Relaxed structures from a DFT study of Re on Al's site in GaAl7N8 (Cm)

They can include metastable forms and reference structures, such as a clean host or a free molecule. Learned potentials proposed many of the starting structures, and made any amorphous part.

A periodic cell (Al27Ga4N32Re, charge +1, net moment 1 μB), relaxed in DD-RSH-CAM with forces of up to 0.11 eV/Å left:
64
Lattice="-5.0094 -6.2314 -5.3961 5.0094 -6.2314 5.3961 -5.0098 -6.2314 5.3975" pbc="T T T"
Al -5.043 -7.852 -2.714
N -4.388 -9.363 -1.842
Al -2.493 -9.357 -1.813
N -4.398 -6.341 -1.764
Al -2.479 -6.281 -1.781
Al -2.43 -3.068 -1.776
N -6.962 -9.341 -0.012
Ga -5.011 -9.349 -0.009
N -1.918 -9.347 -0.005
N -1.953 -6.235 0.006
N -1.9 -3.113 0.012
N 0.633 -10.886 0.821
Al -7.484 -10.909 0.852
N -4.41 -10.935 0.928
Al -2.504 -10.899 0.9
N -4.399 -7.771 0.924
Al -2.511 -7.796 0.904
N 0.602 -7.829 0.916
Al -2.506 -4.673 0.902
N 0.607 -4.645 0.92
N 0.6 -1.583 0.916
N -6.903 -14.029 2.693
Al -5.005 -14.015 2.698
N -1.917 -14.024 2.699
N -7.015 -10.909 2.702
Al -5.032 -10.91 2.697
N -1.871 -10.9 2.701
Al -5.004 -7.788 2.693
N -1.916 -7.793 2.699
Al -0.036 -7.715 2.673
N -1.91 -4.669 2.697
Al -0.01 -4.669 2.694
Re 0.225 -10.861 2.756
N -4.389 -6.235 3.543
N -4.423 -15.578 3.579
Al -2.523 -15.58 3.586
N -4.398 -12.456 3.554
Al -2.491 -12.463 3.6
N -4.438 -9.356 3.592
Al -2.525 -9.345 3.595
N 0.645 -9.223 3.614
Al -2.498 -6.229 3.59
N 0.586 -6.213 3.592
Al 2.488 -6.22 3.582
Al -5.035 -15.558 5.359
Ga -5.011 -12.458 5.394
N -1.917 -12.468 5.401
Al -0.025 -12.487 5.44
Al -5.001 -9.353 5.404
N -1.978 -9.344 5.396
N -1.899 -6.24 5.388
Al 0.007 -6.229 5.394
N 3.031 -6.233 5.388
Ga -0.046 -9.328 5.466
Al -2.511 -14.026 6.298
Al -2.515 -10.91 6.302
N 0.604 -10.939 6.3
Al -2.515 -7.779 6.301
Al 2.497 -7.789 6.303
N 0.609 -7.748 6.321
N -1.895 -14.005 8.091
N -1.899 -10.91 8.089
Al -0.003 -10.91 8.092
Ga -0.042 -12.496 10.747

A periodic cell (Al27Ga4N32Re, charge -2), relaxed in DD-RSH-CAM with forces of up to 0.15 eV/Å left:
64
Lattice="-5.0094 -6.2314 -5.3961 5.0094 -6.2314 5.3961 -5.0098 -6.2314 5.3975" pbc="T T T"
Al -5.028 -7.711 -2.708
N -4.413 -9.339 -1.875
Al -2.535 -9.324 -1.833
Al -2.558 -6.205 -1.795
Al -2.507 -3.14 -1.785
N -4.42 -6.29 -1.692
N -6.873 -9.305 -0.01
Ga -4.932 -9.319 -0.015
N -1.985 -9.285 -0.049
Al -0.084 -9.262 0.002
N -1.964 -6.217 0.019
Ga -0.016 -6.215 0.002
N -1.91 -3.138 0.03
Al -0.006 -3.14 0.013
Ga -0.12 -12.533 0.099
Al -7.25 -10.901 0.906
N -4.372 -10.934 0.905
Al -2.344 -10.912 0.946
Al -2.531 -7.771 0.923
N 0.617 -7.776 0.91
Al -2.529 -4.676 0.931
N 0.602 -4.649 0.931
N 0.628 -1.665 0.92
N -4.403 -7.743 0.975
Re 0.134 -10.919 2.103
N -6.925 -13.991 2.702
Al -5.03 -14.002 2.706
N -1.925 -14.035 2.707
N -6.814 -10.908 2.74
Al -4.907 -10.908 2.712
Al -0.023 -7.874 2.69
Al -5.02 -7.788 2.74
N -1.927 -7.787 2.717
N -1.933 -4.672 2.728
Al -0.025 -4.672 2.703
N -2.034 -10.906 2.782
Al -2.532 -15.572 3.625
N -4.452 -15.545 3.598
N -4.384 -12.481 3.582
Al -2.474 -12.464 3.617
Al -2.506 -9.354 3.617
N -4.419 -9.334 3.628
N 0.642 -9.32 3.636
Al 2.446 -6.255 3.561
N -4.426 -6.242 3.625
Al -2.516 -6.234 3.636
N 0.558 -6.244 3.552
N 2.926 -6.303 5.343
N -1.915 -12.464 5.435
Al -0.01 -12.456 5.428
Ga -0.013 -9.372 5.402
N -1.96 -9.347 5.425
N -1.83 -6.261 5.397
Al 0.078 -6.251 5.381
N -4.045 -16.995 5.948
Al -2.499 -14.027 6.309
Al -2.515 -10.907 6.31
Al -2.502 -7.78 6.308
N 0.592 -7.775 6.345
Al 2.464 -7.82 6.316
N 0.594 -10.942 6.376
N -1.909 -14.038 8.1
N -1.921 -10.909 8.109
Al -0.016 -10.91 8.152

A periodic cell (Al27Ga4N32Re, charge -3, net moment 1 μB), relaxed in DD-RSH-CAM with forces of up to 0.12 eV/Å left:
64
Lattice="-5.0094 -6.2314 -5.3961 5.0094 -6.2314 5.3961 -5.0098 -6.2314 5.3975" pbc="T T T"
Al -5.045 -7.799 -2.684
Al -2.238 -3.125 -1.855
N -4.409 -9.377 -1.85
Al -2.517 -9.349 -1.793
Al -2.592 -6.193 -1.812
N -4.468 -6.338 -1.747
N -6.906 -12.475 0.02
Ga -0.022 -12.47 0.024
N -6.972 -9.351 0.017
N -1.936 -9.353 0.002
Ga -5.028 -9.346 -0.001
Al -0.023 -9.345 0.049
N -2.007 -6.187 -0.029
N -1.874 -3.121 0.006
N 0.631 -10.91 0.797
N 0.478 -7.685 0.754
N -4.377 -10.96 0.859
Al -2.479 -10.919 0.929
N -4.376 -7.778 0.904
Al -2.51 -7.769 0.873
Al -2.554 -4.663 0.907
N 0.579 -4.645 0.923
N 0.592 -1.589 0.943
Al -7.542 -10.891 0.95
N 1.301 -9.056 2.517
Al -0.086 -7.818 2.581
N -1.933 -14.068 2.701
N -6.933 -14.013 2.727
Al -5.027 -14.041 2.679
N -6.758 -10.979 2.687
N -2.009 -10.973 2.717
Al -4.887 -10.93 2.661
Al -4.873 -7.766 2.704
N -1.99 -7.713 2.673
N -1.91 -4.657 2.712
Al -0.017 -4.697 2.695
Re 0.155 -10.406 2.96
N -4.365 -12.492 3.503
N -4.45 -15.577 3.605
Al -2.549 -15.585 3.626
Al -2.473 -12.501 3.634
N -4.372 -9.355 3.598
Al -2.344 -9.368 3.602
N 0.578 -6.28 3.564
Al 2.508 -6.265 3.604
N -4.363 -6.222 3.607
Al -2.504 -6.2 3.626
Ga -5.073 -12.386 5.287
Ga -0.057 -9.494 5.281
Al -0.04 -12.465 5.413
Al -4.95 -9.34 5.399
Al 0.003 -6.282 5.38
N 3.028 -6.256 5.409
N -1.954 -12.514 5.463
N -2.066 -9.359 5.491
Al -2.535 -10.944 6.329
Al -2.523 -7.788 6.331
N 0.587 -7.824 6.285
Al 2.476 -7.82 6.298
N 0.59 -10.997 6.434
Al -2.647 -14.131 6.477
N -1.691 -13.927 8.141
N -1.931 -10.915 8.138
Al -0.023 -10.923 8.156

A periodic cell (Al27Ga4N32Re, charge -4), relaxed in DD-RSH-CAM with forces of up to 0.18 eV/Å left:
64
Lattice="-5.0094 -6.2314 -5.3961 5.0094 -6.2314 5.3961 -5.0098 -6.2314 5.3975" pbc="T T T"
Al -5.042 -7.802 -2.688
N -4.403 -9.386 -1.857
Al -2.515 -9.345 -1.792
Al -2.592 -6.183 -1.809
Al -2.3 -3.135 -1.844
N -4.451 -6.368 -1.74
N -6.918 -12.452 0.034
Ga -0.031 -12.483 0.021
N -6.956 -9.342 -0.009
Ga -5.024 -9.336 -0.007
N -1.942 -9.348 0.002
N -2.012 -6.177 -0.025
N -1.869 -3.112 0.016
Al -0.023 -9.34 0.073
N 0.59 -10.929 0.797
N 0.449 -7.666 0.753
N -4.381 -10.953 0.85
Al -2.485 -10.923 0.919
N -4.38 -7.767 0.904
Al -2.51 -7.759 0.882
Al -2.558 -4.655 0.908
N 0.583 -4.639 0.924
N 0.593 -1.592 0.944
Al -7.588 -10.82 0.996
N 1.362 -9.104 2.35
Al -0.06 -7.88 2.609
N -1.93 -14.067 2.7
N -6.93 -14.011 2.732
Al -5.026 -14.039 2.686
N -6.739 -10.978 2.701
N -2.054 -10.988 2.694
Al -4.869 -10.92 2.664
Al -4.874 -7.774 2.707
N -1.986 -7.707 2.675
N -1.905 -4.658 2.712
Al -0.013 -4.712 2.695
Re 0.16 -10.421 2.965
N -4.368 -12.492 3.51
N -4.447 -15.578 3.616
Al -2.544 -15.585 3.623
Al -2.475 -12.496 3.636
N -4.354 -9.351 3.602
Al -2.281 -9.385 3.602
N 0.584 -6.295 3.569
Al 2.508 -6.271 3.602
N -4.363 -6.225 3.608
Al -2.501 -6.202 3.634
Ga -0.043 -9.51 5.229
Ga -5.082 -12.373 5.287
Al -0.042 -12.431 5.398
Al -4.943 -9.337 5.39
Al -0.01 -6.279 5.389
N 3.022 -6.261 5.402
N -1.961 -12.515 5.469
N -2.063 -9.348 5.504
Al -2.528 -10.938 6.326
Al -2.52 -7.775 6.333
N 0.585 -7.81 6.302
Al 2.467 -7.815 6.302
Al -2.668 -14.158 6.486
N 0.597 -10.989 6.453
N -1.929 -10.916 8.142
N -1.691 -13.933 8.157
Al -0.02 -10.923 8.165

A periodic cell (Al27Ga4N32Re, net moment 2 μB), relaxed in DD-RSH-CAM:
64
Lattice="-5.0094 -6.2314 -5.3961 5.0094 -6.2314 5.3961 -5.0098 -6.2314 5.3975" pbc="T T T"
Al -5.033 -7.867 -2.719
N -4.381 -9.382 -1.854
Al -2.49 -9.358 -1.821
Al -2.462 -6.3 -1.775
N -4.37 -6.464 -1.669
N -6.943 -9.33 -0.021
Ga -4.997 -9.341 -0.015
N -1.922 -9.335 -0.015
N -1.936 -6.232 0.009
N -1.893 -3.11 -0.001
Al -7.506 -10.895 0.843
N 0.644 -10.801 0.758
N -4.403 -10.932 0.917
Al -2.488 -10.902 0.905
N -4.393 -7.776 0.947
Al -2.509 -7.791 0.906
N 0.613 -7.8 0.897
Al -2.503 -4.667 0.891
N 0.617 -4.63 0.909
N 0.612 -1.574 0.908
N -6.891 -14.034 2.681
Al -4.995 -14.014 2.669
N -1.911 -14.031 2.689
N -7.016 -10.918 2.697
Al -5.028 -10.905 2.688
N -1.897 -10.917 2.696
Al -4.995 -7.788 2.707
N -1.908 -7.79 2.692
Al -0.016 -7.744 2.666
N -1.904 -4.668 2.688
Al -0.003 -4.675 2.683
Re 0.254 -11.049 2.775
N -4.402 -12.455 3.541
N -4.381 -6.225 3.543
N -4.418 -15.558 3.559
Al -2.521 -15.579 3.581
Al -2.489 -12.461 3.584
N -4.423 -9.355 3.59
Al -2.494 -9.361 3.58
Al 2.533 -9.298 3.602
N 0.665 -9.189 3.561
Al -2.491 -6.23 3.582
N 0.594 -6.207 3.576
Al 2.498 -6.222 3.573
Al -5.03 -15.528 5.35
N -1.92 -12.465 5.398
Ga -4.997 -12.446 5.386
Al -4.997 -9.341 5.389
N -1.957 -9.339 5.385
Ga -0.009 -9.335 5.371
N -1.894 -6.23 5.382
Al 0.015 -6.225 5.377
N 3.049 -6.226 5.377
Al -0.025 -12.489 5.464
Al -2.506 -14.021 6.295
Al -2.501 -10.899 6.29
N 0.613 -10.931 6.3
Al -2.501 -7.777 6.288
Al 2.505 -7.783 6.288
N 0.618 -7.747 6.297
N -1.878 -14.002 8.083
N -1.889 -10.908 8.08
Al 0.008 -10.898 8.087
Ga -0.013 -12.442 10.771

A periodic cell (Al27Ga4N32Re), relaxed in DD-RSH-CAM with forces of up to 0.33 eV/Å left:
64
Lattice="-5.0094 -6.2314 -5.3961 5.0094 -6.2314 5.3961 -5.0098 -6.2314 5.3975" pbc="T T T"
Al -5.032 -7.837 -2.706
N -4.384 -9.37 -1.854
Al -2.492 -9.35 -1.82
Al -2.509 -6.275 -1.788
Al -2.457 -3.067 -1.782
N -4.384 -6.396 -1.712
N -6.947 -9.334 -0.022
Ga -4.998 -9.348 -0.017
N -1.918 -9.346 -0.017
Al -5.032 -6.262 0.038
N -1.942 -6.229 0.004
N -1.883 -3.117 0.011
N 0.655 -10.869 0.728
Al -7.489 -10.906 0.844
N -4.402 -10.936 0.916
Al -2.487 -10.904 0.914
N -4.391 -7.778 0.931
Al -2.503 -7.794 0.897
N 0.608 -7.827 0.912
Al -2.508 -4.67 0.895
N 0.612 -4.643 0.914
N 0.607 -1.579 0.914
N -6.896 -14.024 2.682
Al -4.999 -14.005 2.682
N -1.909 -14.027 2.688
N -7 -10.905 2.694
Al -5.023 -10.907 2.691
N -1.879 -10.905 2.69
Re 0.346 -10.909 2.697
Al -4.994 -7.792 2.695
N -1.908 -7.79 2.691
Al -0.023 -7.742 2.688
N -1.908 -4.669 2.693
Al -0.007 -4.671 2.686
N -4.389 -12.456 3.55
N -4.384 -6.233 3.534
N -4.419 -15.565 3.562
Al -2.519 -15.574 3.58
Al -2.468 -12.448 3.578
N -4.422 -9.354 3.59
Al -2.493 -9.366 3.571
N 0.677 -9.188 3.638
Al -2.492 -6.233 3.585
N 0.591 -6.208 3.579
Al 2.49 -6.223 3.572
Al -5.034 -15.55 5.342
Ga -5.005 -12.458 5.386
N -1.92 -12.467 5.398
Al -4.991 -9.347 5.396
N -1.975 -9.348 5.391
Ga -0.035 -9.327 5.424
N -1.887 -6.242 5.382
Al 0.017 -6.23 5.383
N 3.034 -6.237 5.375
Al -2.506 -14.026 6.295
Al -2.509 -10.911 6.295
N 0.603 -10.938 6.298
Al -2.509 -7.78 6.291
Al 2.503 -7.792 6.294
N 0.615 -7.748 6.313
N -1.879 -14.001 8.081
N -1.893 -10.907 8.085
Al 0.005 -10.904 8.083
Ga -0.036 -12.487 10.743

A periodic cell (Al27Ga4N32Re, charge -4, net moment 2 μB), relaxed in DD-RSH-CAM with forces of up to 0.14 eV/Å left:
64
Lattice="-5.0094 -6.2314 -5.3961 5.0094 -6.2314 5.3961 -5.0098 -6.2314 5.3975" pbc="T T T"
Al -5.042 -7.818 -2.683
N -4.415 -9.401 -1.858
Al -2.246 -3.144 -1.85
Al -2.526 -9.34 -1.799
Al -2.606 -6.164 -1.814
N -4.449 -6.398 -1.73
N -6.912 -12.456 0.032
Ga -0.026 -12.48 0.02
N -6.97 -9.345 0.01
Ga -5.033 -9.347 -0.005
N -1.955 -9.346 -0.008
N -2.013 -6.174 -0.031
N -1.866 -3.113 0.017
Al -0.043 -9.346 0.083
N 0.461 -7.68 0.734
N -4.376 -10.962 0.846
N 0.608 -10.925 0.796
Al -2.484 -10.909 0.926
N -4.378 -7.782 0.905
Al -2.511 -7.756 0.872
Al -2.562 -4.657 0.904
N 0.583 -4.645 0.918
N 0.595 -1.593 0.944
Al -7.57 -10.837 1.007
N 1.423 -9.072 2.438
Al -0.074 -7.923 2.562
N -1.932 -14.067 2.702
N -6.932 -14.01 2.723
Al -5.032 -14.044 2.685
N -6.709 -10.99 2.697
N -2.07 -10.973 2.717
Al -4.853 -10.927 2.661
Al -4.859 -7.758 2.71
N -2.012 -7.679 2.666
Al -0.017 -4.725 2.69
N -1.91 -4.647 2.709
Re 0.111 -10.395 2.93
N -4.363 -12.501 3.504
N -4.455 -15.579 3.614
Al -2.554 -15.582 3.632
Al -2.476 -12.502 3.643
N -4.358 -9.346 3.604
Al -2.325 -9.341 3.587
N 0.576 -6.308 3.558
Al 2.504 -6.265 3.605
N -4.357 -6.21 3.614
Al -2.499 -6.185 3.633
Ga -5.084 -12.385 5.281
Ga -0.035 -9.494 5.26
Al -0.04 -12.47 5.409
Al -4.946 -9.34 5.395
Al -0.006 -6.283 5.374
N 3.024 -6.251 5.414
N -1.953 -12.512 5.467
N -2.057 -9.351 5.489
Al -2.529 -10.94 6.323
Al -2.517 -7.777 6.33
N 0.588 -7.823 6.289
Al 2.476 -7.815 6.301
N 0.583 -11.001 6.443
Al -2.667 -14.154 6.518
N -1.937 -10.907 8.139
N -1.659 -13.893 8.162
Al -0.029 -10.921 8.164

A periodic cell (Al27Ga4N32Re, charge -1, net moment 1 μB), relaxed in DD-RSH-CAM:
64
Lattice="-5.0094 -6.2314 -5.3961 5.0094 -6.2314 5.3961 -5.0098 -6.2314 5.3975" pbc="T T T"
Al -5.037 -7.853 -2.701
N -4.385 -9.393 -1.86
Al -2.496 -9.349 -1.822
Al -2.532 -6.286 -1.78
N -4.372 -6.52 -1.637
N -6.942 -9.33 -0.021
Ga -4.995 -9.341 -0.018
N -1.927 -9.332 -0.018
Al -5.036 -6.265 0.047
N -1.934 -6.228 0.006
N -1.888 -3.113 0.004
Al -7.527 -10.899 0.848
N -4.396 -10.932 0.917
Al -2.472 -10.901 0.922
Al -2.512 -7.786 0.9
N 0.611 -7.807 0.899
Al -2.511 -4.67 0.884
N 0.615 -4.634 0.911
N 0.604 -1.578 0.911
N -4.394 -7.782 0.953
N -6.892 -14.026 2.681
Al -5.001 -14 2.677
N -1.917 -14.036 2.687
Re 0.415 -10.991 2.741
N -6.992 -10.909 2.693
Al -5.032 -10.908 2.69
N -1.872 -10.915 2.694
Al -4.998 -7.798 2.704
N -1.91 -7.789 2.69
Al -0.018 -7.752 2.674
N -1.914 -4.668 2.688
Al -0.012 -4.676 2.681
N -4.386 -12.453 3.547
N -4.385 -6.238 3.529
N -4.425 -15.55 3.55
Al -2.529 -15.576 3.584
Al -2.457 -12.444 3.575
N -4.418 -9.358 3.593
Al -2.478 -9.376 3.571
Al 2.511 -9.305 3.604
N 0.675 -9.123 3.634
Al -2.496 -6.233 3.583
N 0.588 -6.198 3.572
Al 2.488 -6.227 3.571
Al -5.033 -15.541 5.351
Ga -5 -12.45 5.38
N -1.925 -12.465 5.406
Al -4.996 -9.343 5.391
N -1.971 -9.338 5.393
Ga -0.021 -9.329 5.388
N -1.888 -6.234 5.379
Al 0.017 -6.224 5.379
N 3.035 -6.234 5.373
N -4.354 -17.063 6.059
Al -2.507 -14.025 6.296
Al -2.504 -10.902 6.292
N 0.605 -10.935 6.305
Al -2.51 -7.77 6.295
Al 2.499 -7.788 6.291
N 0.614 -7.738 6.313
N -1.88 -14.006 8.082
N -1.892 -10.907 8.084
Al 0.006 -10.9 8.088
Ga -0.025 -12.456 10.757

A periodic cell (Al27Ga4N32Re, charge -1, net moment 3 μB), relaxed in DD-RSH-CAM:
64
Lattice="-5.0094 -6.2314 -5.3961 5.0094 -6.2314 5.3961 -5.0098 -6.2314 5.3975" pbc="T T T"
Al -5.011 -7.767 -2.719
N -4.388 -9.354 -1.87
Al -2.501 -9.345 -1.827
Al -2.476 -6.279 -1.77
N -4.33 -6.444 -1.596
Ga -0.015 -12.453 0.018
N -6.936 -9.323 -0.027
Ga -4.993 -9.323 -0.03
N -1.924 -9.335 -0.023
N -1.924 -6.23 0.023
N -1.883 -3.118 0.009
Al -5.016 -6.243 0.075
Al -7.487 -10.895 0.841
N -4.422 -10.929 0.895
Al -2.517 -10.909 0.884
Al -2.507 -7.792 0.911
N 0.618 -7.803 0.909
Al -2.5 -4.668 0.902
N 0.626 -4.636 0.917
N 0.633 -1.604 0.896
N -4.39 -7.778 0.966
Re 0.12 -11.109 2.617
N -6.891 -14.026 2.682
Al -4.999 -14.005 2.672
N -1.91 -14.032 2.688
N -6.973 -10.921 2.687
Al -5.013 -10.908 2.683
N -2.012 -10.911 2.67
Al -5 -7.793 2.718
N -1.898 -7.794 2.698
Al 0.005 -7.786 2.696
N -1.904 -4.67 2.698
Al -0.002 -4.661 2.687
Al -2.517 -15.572 3.579
N -4.418 -15.546 3.551
N -4.406 -12.459 3.555
Al -2.491 -12.463 3.573
N -4.427 -9.357 3.597
Al -2.499 -9.36 3.58
Al 2.521 -9.322 3.603
N 0.694 -9.189 3.631
N -4.386 -6.238 3.551
Al -2.496 -6.236 3.586
N 0.591 -6.203 3.566
Al 2.492 -6.232 3.567
Al -5.027 -15.515 5.34
N -1.915 -12.463 5.398
Ga -4.994 -12.449 5.399
Al -4.993 -9.351 5.395
N -1.95 -9.346 5.386
Ga 0.004 -9.346 5.374
N -1.887 -6.237 5.377
Al 0.017 -6.233 5.368
N 3.036 -6.234 5.363
N -4.332 -17.019 6.065
Al -2.501 -14.022 6.295
Al -2.494 -10.9 6.291
N 0.62 -10.928 6.333
Al -2.494 -7.782 6.287
Al 2.503 -7.786 6.289
N 0.617 -7.738 6.314
N -1.88 -14.011 8.081
N -1.891 -10.906 8.086
Al 0.01 -10.902 8.107

A periodic cell (Al27Ga4N32Re, charge -1, net moment 5 μB), relaxed in DD-RSH-CAM:
64
Lattice="-5.0094 -6.2314 -5.3961 5.0094 -6.2314 5.3961 -5.0098 -6.2314 5.3975" pbc="T T T"
Al -4.997 -7.79 -2.704
N -4.379 -9.367 -1.868
Al -2.487 -9.344 -1.828
Al -2.46 -6.246 -1.802
Al -2.436 -3.106 -1.8
N -4.293 -6.414 -1.7
N -6.939 -9.329 -0.023
Ga -5.002 -9.326 -0.034
N -1.908 -9.346 -0.022
Al -4.992 -6.238 -0.001
N -1.927 -6.229 0.015
Ga 0.007 -6.233 0.008
N -1.879 -3.113 0.02
Al -7.461 -10.906 0.879
N -4.437 -10.933 0.87
Al -2.552 -10.901 0.863
N -4.384 -7.769 0.933
Al -2.498 -7.793 0.898
N 0.624 -7.823 0.911
Al -2.495 -4.67 0.9
N 0.629 -4.641 0.911
N 0.624 -1.586 0.91
N -6.883 -14.029 2.678
Al -5.001 -14.021 2.685
N -1.899 -14.027 2.696
N -6.872 -10.91 2.692
Al -4.957 -10.904 2.688
N -2.216 -10.89 2.685
Re -0.12 -10.937 2.7
Al -5.004 -7.78 2.69
N -1.897 -7.787 2.695
Al 0.011 -7.794 2.692
N -1.893 -4.668 2.695
Al 0.009 -4.672 2.685
N -4.379 -6.239 3.532
N -4.414 -15.568 3.567
Al -2.515 -15.579 3.586
N -4.419 -12.485 3.571
Al -2.529 -12.479 3.595
N -4.45 -9.319 3.611
Al -2.553 -9.318 3.598
N 0.733 -9.189 3.641
Al -2.487 -6.228 3.588
N 0.596 -6.216 3.567
Al 2.496 -6.234 3.568
Al -4.998 -15.578 5.38
N -1.905 -12.468 5.391
Al -4.998 -9.343 5.407
N -1.956 -9.342 5.39
Ga 0.008 -9.343 5.386
Ga -5.008 -6.228 5.381
N -1.88 -6.249 5.378
Al 0.012 -6.243 5.369
N 3.047 -6.231 5.37
N -4.287 -17.1 6.118
Al -2.494 -14.024 6.294
Al -2.488 -10.908 6.289
N 0.624 -10.935 6.315
Al -2.494 -7.782 6.294
Al 2.508 -7.786 6.296
N 0.622 -7.743 6.321
N -1.878 -14.005 8.077
N -1.885 -10.909 8.084
Al 0.016 -10.907 8.091

A periodic cell (Al27Ga4N32Re, charge +1, net moment 3 μB), relaxed in DD-RSH-CAM:
64
Lattice="-5.0094 -6.2314 -5.3961 5.0094 -6.2314 5.3961 -5.0098 -6.2314 5.3975" pbc="T T T"
Al -5.033 -7.86 -2.703
N -4.384 -9.372 -1.839
Al -2.492 -9.357 -1.812
Al -2.479 -6.278 -1.778
Al -2.439 -3.08 -1.791
N -4.418 -6.365 -1.714
N -6.956 -9.334 -0.012
Ga -5.007 -9.34 -0.007
N -1.916 -9.344 -0.003
N -1.955 -6.234 0.009
Ga -0.004 -6.214 -0.001
N -1.902 -3.11 0.007
Al 0.005 -3.114 0.009
N 0.641 -10.818 0.815
Al -7.471 -10.895 0.862
N -4.412 -10.935 0.926
Al -2.524 -10.9 0.875
N -4.396 -7.773 0.943
Al -2.511 -7.793 0.909
N 0.61 -7.804 0.907
Al -2.506 -4.67 0.903
N 0.609 -4.634 0.92
N 0.606 -1.574 0.923
N -6.909 -14.027 2.694
Al -5.01 -14.017 2.684
N -1.912 -14.032 2.699
N -6.984 -10.918 2.703
Al -5.03 -10.912 2.7
N -1.922 -10.934 2.711
Re 0.077 -10.936 2.721
Al -5.003 -7.786 2.705
N -1.906 -7.798 2.702
Al -0.015 -7.743 2.668
N -1.905 -4.671 2.696
Al -0.004 -4.675 2.696
N -4.383 -6.226 3.549
N -4.424 -15.565 3.572
Al -2.523 -15.586 3.587
N -4.408 -12.461 3.553
Al -2.521 -12.505 3.62
N -4.433 -9.355 3.598
Al -2.533 -9.329 3.604
N 0.661 -9.247 3.56
Al -2.489 -6.228 3.588
N 0.59 -6.221 3.59
Al 2.493 -6.223 3.582
Al -5.027 -15.523 5.357
N -1.919 -12.466 5.407
N -1.961 -9.343 5.391
Ga -0.016 -9.336 5.42
N -1.904 -6.231 5.391
Al 0.004 -6.229 5.387
N 3.05 -6.226 5.39
Al -0.024 -12.487 5.462
Al -2.508 -14.021 6.305
Al -2.51 -10.904 6.303
N 0.608 -10.935 6.306
Al -2.507 -7.779 6.299
Al 2.501 -7.787 6.3
N 0.611 -7.749 6.308
N -1.888 -14.006 8.094
N -1.896 -10.909 8.09
Al 0 -10.9 8.092
Ga -0.017 -12.475 10.757

A periodic cell (Al27Ga4N32Re, charge +1, net moment 1 μB), relaxed in DD-RSH-CAM with forces of up to 0.19 eV/Å left:
64
Lattice="-5.0094 -6.2314 -5.3961 5.0094 -6.2314 5.3961 -5.0098 -6.2314 5.3975" pbc="T T T"
Al -5.041 -7.867 -2.718
N -4.387 -9.366 -1.841
Al -2.494 -9.356 -1.81
Al -2.461 -6.278 -1.78
Al -2.447 -3.072 -1.781
N -4.406 -6.349 -1.739
N -6.961 -9.336 -0.01
Ga -5.011 -9.346 -0.008
N -1.923 -9.345 -0.003
N -1.953 -6.231 0.008
Ga 0 -6.219 0
N -1.899 -3.112 0.011
N 0.634 -10.853 0.822
Al -7.479 -10.904 0.857
N -4.413 -10.935 0.922
Al -2.51 -10.906 0.898
N -4.4 -7.773 0.933
Al -2.512 -7.794 0.906
N 0.599 -7.817 0.913
Al -2.509 -4.669 0.904
N 0.606 -4.638 0.922
N 0.604 -1.576 0.918
N -6.903 -14.027 2.693
Al -5.002 -14.016 2.687
N -1.914 -14.026 2.698
N -6.996 -10.911 2.703
Al -5.029 -10.907 2.696
N -1.89 -10.906 2.699
Re 0.193 -10.938 2.743
Al -5.002 -7.787 2.703
N -1.915 -7.795 2.699
Al -0.031 -7.734 2.679
N -1.909 -4.668 2.697
Al -0.009 -4.674 2.695
N -4.387 -6.227 3.548
N -4.423 -15.571 3.581
Al -2.522 -15.58 3.588
N -4.405 -12.457 3.553
Al -2.506 -12.47 3.599
N -4.434 -9.353 3.596
Al -2.52 -9.348 3.597
N 0.652 -9.241 3.588
Al -2.494 -6.229 3.588
N 0.588 -6.219 3.588
Al 2.49 -6.223 3.579
Al -5.041 -15.539 5.357
N -1.92 -12.465 5.401
Al -5.003 -9.348 5.402
N -1.971 -9.344 5.396
Ga -0.034 -9.329 5.432
N -1.9 -6.235 5.39
Al 0.007 -6.231 5.388
N 3.039 -6.231 5.386
Al -0.03 -12.487 5.47
Al -2.515 -14.022 6.302
Al -2.515 -10.907 6.302
N 0.601 -10.934 6.305
Al -2.51 -7.779 6.298
N 0.61 -7.751 6.311
Al 2.499 -7.787 6.3
N -1.89 -14.005 8.09
N -1.899 -10.907 8.09
Al -0.003 -10.902 8.094
Ga -0.034 -12.484 10.751
